Simulation summary

a Ga vacancy near the interface of Al2O3 on As-terminated In0.5Ga0.5As(001), 5.4 Å into the In0.5Ga0.5As from interface 2, the lower As-terminated (001) face of In0.5Ga0.5As against Al2O3, at a site bonded to 4 As
functional: HSE06 hybrid DFT
remark: one site in one model; shallow levels aren't counted; the defect moves or rebonds away from this site; includes a wider rearrangement of the stack
thermodynamically stable charge state for EF at the In0.5Ga0.5As valence band maximum: 1 e
q(EF = E_CBM), In0.5Ga0.5As: -1 e